ZrNbSn2Te8 [Pm] was studied in rev-vdW-DF2, where its average volume per atom equals 31.0 Å³/atom.
Within DFT (PBEsol), ScInGaAlO6 [R3] is found to have an average volume per atom of 10.3 Å³/atom.
Within PET-OMat-S (machine-learned potential), Sr2Mn3As2O2 [I4/mmm] is found to have an average volume per atom of 19.5 Å³/atom.
Ba3BiO [R-3m] was studied in DFT (PBEsol), where its average volume per atom equals 30.9 Å³/atom.
Sr3MnN3 [P63/m] was studied in DFT (PBEsol), where its average volume per atom equals 18.5 Å³/atom.
TlBO3 [R-3c] was studied in r2SCAN meta-GGA, where its average volume per atom equals 11.6 Å³/atom.
Within r2SCAN meta-GGA, YSc3GeBiTe2 [Pm] is found to have an average volume per atom of 26.0 Å³/atom.
In2BiTe [Cmcm] was studied in r2SCAN meta-GGA, where its average volume per atom equals 33.2 Å³/atom.
Within EAM (force field), Co4Ni3Pt2Cu [Cm] is found to have an average volume per atom of 11.5 Å³/atom.
Within DFT (PBEsol), MoWSi3C5 [Cm] is found to have an average volume per atom of 11.4 Å³/atom.
Within r2SCAN meta-GGA, ErNiC2 [Amm2] is found to have an average volume per atom of 11.8 Å³/atom.
TiWMo4Cr2C8 [Fmm2] was studied in MACE-MPA-0 (machine-learned potential), where its average volume per atom equals 9.9 Å³/atom.